First-principles data

FeCo3Ni2 (space group P-62m), double counting: fixed, bands: r2scan, kelvin: 600 by r2SCAN+DMFT at 600 K with a fixed double counting -> percentage of magnetic-ion-derived states at the poorer edge of the DMFT gap Eg, reported as 0 if Eg is zero or set by a wide band 0.00 %
Nb8Si (space group P4/mmm, no. 123) by r2SCAN -> formation enthalpy -0.21 eV atom⁻¹
BaBiSnF7 (space group P-1, no. 2) by r2SCAN -> volume 16.7 A^3/atom
YFeC (space group P42/mmc, no. 131) by r2SCAN -> formation enthalpy -0.28 eV atom⁻¹
VSb3S6 (space group Cmcm, no. 63) by r2SCAN+rVV10 -> net spin moment 0.20 μB per atom
Y2MgO4 (space group Fd-3m) by HSE06 -> calculated band gap 5.43 eV
Hf4W7Tc3Zn2 (space group P4/mmm, no. 123) by r2SCAN -> net spin moment 0.00 μB per atom
CoBe3 (space group Pm-3m, no. 221) by PBEsol -> theoretical density 4.38 g/cm³, formation energy with respect to competing phases 48 meV atom⁻¹, total DOS at the Fermi energy 0.55 per eV per atom
SbSe3 (space group C2, no. 5) by r2SCAN+rVV10 -> theoretical density 5.65 g/cm³, formation energy with respect to competing phases 24 meV atom⁻¹, atomisation energy per atom 2.88 eV atom⁻¹
Fe2NbSb (space group Pmn21, no. 31) by r2SCAN+rVV10 -> calculated band gap 0.00 eV
CdZn2TeSe2(100) (space group Cmc21, no. 36) by r2SCAN+rVV10 -> surface energy γ 0.42 J m⁻²
TbTiTaN4 (space group Pnma, no. 62) by r2SCAN+rVV10 -> formation enthalpy -1.73 eV atom⁻¹